Computed values

rSCAN gives β-tin elemental silicon a density of states within about 0.2 eV of the Fermi energy of 0.331 states/eV per atom and a mean carrier speed at the Fermi energy of 13.11 10⁵ m/s.